DFT results

At the transition-state theory on ωB97M-V//r2SCAN+rVV10 level, the reaction N-SiCl3* + N2H4 → N-SiCl2(NHNH2)* + HCl (co-reactant's ligand exchange; following N-H* + SiCl4 → N-SiCl3* + HCl; the grafted Si is bonded to one NH of the surface) on β-phase Si3N4(0001) with surface group densities of 6.0 nm⁻² (NH2) and 6.0 nm⁻² (NH) (1.50 nm² simulation cell) (remark: r2SCAN+rVV10 missed its lab check on barriers; the products lie above the transition state) shows a log10[k(300 °C)/s⁻¹], starting from the adsorbed state of 7.5 and a log10[k(400 °C)/s⁻¹], starting from the adsorbed state of 8.4.

At the LC-ωPBE-D3(BJ)/SMD//B3LYP-D4 with no outer waters level, the aqueous conversion of [CoF(H2O)5]⁺ (octahedral, quartet) to [CoF(H2O)4]⁺ (trigonal bipyramidal, quartet) (balanced by liquid water) (remark: not checked against measurements) shows a change in standard Gibbs free energy at 25 °C of 10.5 kJ mol⁻¹.